First-principles data

hexagonal intermetallic Ba5Al5Pb in P-6m2 / DFT-r2SCAN / ε2^inter(3 eV) 15 / ε2^inter(5 eV) 4.0
orthorhombic strontium palladium antimonide Sr2PdSb3 in Pmm2 / r2SCAN+rVV10 / ε2^inter(3 eV) 8.6 / ε2^inter(5 eV) 7.0
cubic intermetallic Li2RhAl in F-43m / DFT-r2SCAN / ε2^inter(3 eV) 7.2 / ε2^inter(5 eV) 2.1
orthorhombic intermetallic Ag4Au3Ga in Immm / DFT-r2SCAN / ε2^inter(3 eV) 4.0 / ε2^inter(5 eV) 4.2